DFT results

Si(111), with one H on each top Si atom, etch step (*Si)3Si• + Br2(g) → (*Si)3SiBr + Br(g) (the dangling bond taking Br from Br2), 1.15 nm² cell
functional: r2SCAN+rVV10
remark: not checked against measurements
energy required to desorb the volatile reaction product: 0.46 eV

single-silanol-terminated (101) surface of α-cristobalite SiO2 with a hydroxyl density of 4.9 nm⁻², etch step (*O)3Si(NH2) + HF(g) + H2O(g) → (*O)2SiF(NH2) + *OH + H2O(g) (HF breaking the Si-O back bond, with H2O as the proton's relay), simulation cell of 1.63 nm²
functional: HSE06-D3(BJ)//r2SCAN+rVV10
remark: not checked against measurements; a better way to the gas may need less
energy required to desorb the volatile reaction product: 0.48 eV